Computed values

* amorphous InGaZnO4 of low density (5.24 g/cm³), Zn atom (bonded to 5 O at 1.99 to 2.19 Å) (the lower in coupling of 2 such), defect-free, quenched sample 5: r²SCAN with semicore states (remark: such values missed their lab check; a learned potential made the glass) ⁶⁷Zn C_Q -17.6 MHz
* amorphous indium gallium zinc oxide with an atomic ratio of In:Ga:Zn = 2:1:1, Zn atom (bonded to 4 O at 1.86 to 2.11 Å), pristine, quenched model 3: r²SCAN with semicore states (remark: such values missed their lab check; a learned potential made the glass; the sign means little, as η is near 1) ⁶⁷Zn C_Q -25.9 MHz
* amorphous indium gallium zinc oxide with an atomic ratio of In:Ga:Zn = 3:1:2, Zn atom (bonded to 4 O at 1.94 to 2.12 Å), pristine, quenched model 4: r²SCAN with semicore states (remark: such values missed their lab check; a learned potential made the glass) ⁶⁷Zn C_Q 19.1 MHz
* amorphous In-Ga-Zn oxide (In:Ga:Zn = 10:1:1), Zn atom (bonded to 4 O; 3.24 Å from the defect) at interstitial H (charge -1; as a hydroxyl; nearest metals In at 2.6 Å, Ga at 2.7 Å, In at 2.7 Å, In at 3.1 Å and Zn at 3.2 Å): HSE06 on r²SCAN geometries (remark: such values missed their lab check; a learned potential made the glass; metals trap two of the electrons, and in HSE06 such forms are almost never as stable as charge +1; includes a lasting rearrangement of the glass) ⁶⁷Zn C_Q 19.1 MHz